a-InGaZnO4 with an OH site density of 6.9 sites/nm², MoO2Cl2 adsorbed on a full inhibitor layer of aniline (bound by aniline + OH* → C6H6N* + H2O; 4.3 per nm²), less one molecule per cell,, at a gas pressure of 10 Pa, in a 1.16 nm² simulation cell; transition-state theory on rev-vdW-DF2//r2SCAN+rVV10 (remark: not checked against measurements; one patch of a glass that a learned potential made; the slab has a lower form; with estimated vibrations); log10 of the equilibrium fractional coverage by the intact molecule at 400 °C, ignoring reactions -7.7